With r2SCAN, we obtain for vacant O site near the boundary between non-crystalline SiO2 and non-crystalline InGaZnO4 (depth in a-InGaZnO4 = 6.3 Å, relative to interface 2) (remark: one site in one model; one charge is only metastable; the glass itself may hold the carrier; an unsure charge correction; a lower structure may be missing; the same calculation in HSE06 missed its lab check) an E(+2/0) − E_V, with E_V of amorphous InGaZnO4 of 2.16 eV.
Calculations on an O vacancy with added N near the interface of amorphous Al2O3 on amorphous InGaZnO4 (2.4 Å into the amorphous InGaZnO4 from interface 1) with r2SCAN (remark: one site in one model; the glass itself may hold the carrier; includes a wider rearrangement of the stack; the same calculation in HSE06 missed its lab check) yield an E(+1/-1) − E_V, with E_V of amorphous InGaZnO4 of 0.91 eV.